Simulation summary

## Co4NiPt4Cu [Cm], at 6 GPa
HSE12s results
density of states within about 0.2 eV of the Fermi level: 0.320 states/eV per atom
spin polarisation near the Fermi level: -21.37 %
largest spin moment on one atom: 2.490 μB

## Mn3Pt2Fe3 [R-3m], at 4.5 GPa
GGA-PBEsol results
remark: not the ground state
density of states within about 0.2 eV of the Fermi level: 1.088 states/eV per atom
spin polarisation near the Fermi level: 7.59 %
largest spin moment on one atom: 3.003 μB

## Co5Cu3 intermetallic [R-3m]
MVS results
density of states within about 0.2 eV of the Fermi level: 0.919 states/eV per atom
spin polarisation near the Fermi level: -69.68 %
largest spin moment on one atom: 1.895 μB

## 1T-silicon ditelluride
r²SCAN+rVV10 results
density of states within about 0.2 eV of the Fermi level: 0.401 states/eV per atom
mean Fermi velocity: 5.232 10⁵ m/s

## RhSn2 [I4/mcm], +2% biaxial strain in the (110) plane
HSE06 results
density of states within about 0.2 eV of the Fermi level: 0.257 states/eV per atom

## magnesium hafnium nitride (MgHf3N4) [I4/mmm], under uniaxial strain of +2.25% in the [001] direction
mBEEF results
density of states within about 0.2 eV of the Fermi level: 0.188 states/eV per atom
energy relative to the unstrained cell: 7.522 meV/atom
uniaxial stress, positive in tension: 9.551 GPa

## Sc4GaC2Bi [P-6m2]
BEEF-vdW results
density of states within about 0.2 eV of the Fermi level: 0.370 states/eV per atom

## UPSe [P4/nmm], under uniaxial strain of +1.6% in the [001] direction
LDA results
density of states within about 0.2 eV of the Fermi level: 2.099 states/eV per atom
spin polarisation near the Fermi level: 75.16 %
largest spin moment on one atom: 1.880 μB
expt.: unstrained UPSe (ZrSiS type, P4/nmm): ordered moment = 1.4 μB (for U)